First-principles data

AgCuMgSiSe4 (space group I-4) | DFT-HSE06 | E_form: -0.66 eV per atom
SrCu2Al9 (space group P6/mmm) | DFT-PBEsol | bulk modulus: 73 GPa
Ca2AuN (space group R3m) | GW (G0W0@r²SCAN) | calculated Eg^dir: 1.086 eV
SC16 GaAs, (111)-plane biaxial strain: +2.25%, cell clamped out of plane | GFN1-xTB (tight binding) | wavenumber of the lowest-lying optical phonon at the Brillouin zone centre (negative if imaginary): 50.38 cm^-1
SnGe4Se6 (space group C2/m) | DFT-HSE06 | ΔH_mix relative to Sn5Se6 (C2/m) and Ge5Se6 (C2/m): -26.98 meV/atom
Sc4In3N7 (space group R3m) | r²SCAN+rVV10 | E_form: -1.29 eV per atom
LiYOS (space group P4/nmm) | PET-MAD-S 1.6+D3(BJ) (machine-learned potential) | wavenumber of the lowest-lying optical phonon at the Brillouin zone centre (negative if imaginary): 70.75 cm^-1 | directionally averaged lattice thermal conductivity κL at room temperature: 11.51 W/m-K | lattice thermal conductivity perpendicular to the c axis at room temperature: 14.80 W/m-K | lattice thermal conductivity κL along c at room temperature: 4.928 W/m-K | average κL at room temperature (isotopically pure): 11.83 W/m-K
ZrNi2B2 (space group I4/mmm) | DFT-r2SCAN | E_form: -0.67 eV per atom
InAl2N3 (space group P3m1), -3% uniaxial strain along [0001] | MACE-MPA-0 (machine-learned potential) | average volume per atom: 12.0 A^3/atom
ordered Hf0.75Ti0.25C (space group P4/mmm) | DFT-PBEsol | wavenumber of the lowest-lying optical phonon at the Brillouin zone centre (negative if imaginary): 111.6 cm^-1 | phonon resistivity ρph perpendicular to c at room temperature: 20.18 μΩ-cm | c-axis resistivity due to electron-phonon scattering at room temperature: 17.51 μΩ-cm | electron-phonon coupling strength λ: 0.212 | electronic MFP λe (T = 300 K): 17.16 nm
ordered Mg0.75Zn0.25O (space group C2/m), +0.75% (100) biaxial strain | PET-OMAD-S (machine-learned potential) | directionally averaged lattice thermal conductivity κL at room temperature: 10.61 W/m-K | average κL at room temperature (isotopically pure): 10.94 W/m-K
AuInS2 (space group R-3m) | WC | E_form: -0.35 eV per atom